Calculations on V4WIr5 (No. 123) with HISS yield a calculated band-gap energy of 0.00 eV.
With AM05, we obtain for CoAsP (P21/c) a calculated band-gap energy of 0.37 eV.
Calculations on a gallium-for-gold substitution in CrPt6Au (No. 123) (1 in 4) with r2SCAN (remark: doubtful) yield a net spin magnetisation per cell of 10.83 μ_B.
Calculations on a silicon-for-germanium substitution in Zr3PdAl3Ge2 (No. 157) (1 in 6) with HSE06 yield a density of states within about 0.4 eV of the Fermi energy of 0.480 states/eV per atom.